DFT results

Formula, Symmetry, Method, Remark, Result
monoclinic K₂Nd₂PaSe₆, "C2/m, no. 12", r2SCAN+rVV10, -, net magnetisation without the 4f contribution 1 μB per formula unit; magnetic polarization J with 4f moments omitted 0.032 T
orthorhombic Sm₂Co₅B₂, "Cmcm, no. 63", r²SCAN, -, net magnetisation without the 4f contribution 1.61 μB per formula unit; magnetic polarization J with 4f moments omitted 0.16 T; percent spin polarization at the Fermi level excluding 4f moments -13
orthorhombic Sm₆Co₂Ga, "Immm, no. 71", r²SCAN, -, net magnetisation without the 4f contribution 0.00 μB per formula unit
hexagonal Er₂Co₁₂P₇, "P-6, no. 174", r²SCAN, -, net magnetisation without the 4f contribution 6.63 μB per formula unit; magnetic polarization J with 4f moments omitted 0.32 T; percent spin polarization at the Fermi level excluding 4f moments 24
hexagonal PrVGe₃, "P6₃/mmc, no. 194", r²SCAN, -, net magnetisation without the 4f contribution 0.00 μB per formula unit
monoclinic Pr₅Fe₂O₁₂, "C2/m, no. 12", r2SCAN+U, 4f levels left out, net magnetisation without the 4f contribution 7 μB per formula unit; magnetic polarization J with 4f moments omitted 0.30 T; percent spin polarization at the Fermi level excluding 4f moments 100
CsCl-type TmIr, -, r²SCAN, -, net magnetisation without the 4f contribution 0.05 μB per formula unit; magnetic polarization J with 4f moments omitted 0.016 T; percent spin polarization at the Fermi level excluding 4f moments 22
cubic TmRh₃B, "Pm-3m, no. 221", r²SCAN, -, net magnetisation without the 4f contribution 0.46 μB per formula unit; magnetic polarization J with 4f moments omitted 0.075 T; percent spin polarization at the Fermi level excluding 4f moments 6
monoclinic Tb₄Mg₃Co₂, "P2/m, no. 10", r²SCAN, -, net magnetisation without the 4f contribution 0.00 μB per formula unit
tetragonal HoFe₄Al₈, "I4/mmm, no. 139", r²SCAN, -, net magnetisation without the 4f contribution 7 μB per formula unit; magnetic polarization J with 4f moments omitted 0.43 T; percent spin polarization at the Fermi level excluding 4f moments -45
SmNpN2Te, P21/m, r²SCAN, -, net magnetisation without the 4f contribution 2 μB per formula unit; magnetic polarization J with 4f moments omitted 0.22 T
monoclinic Nd₂CoGe₂, "C2/m, no. 12", r²SCAN, -, net magnetisation without the 4f contribution 0.00 μB per formula unit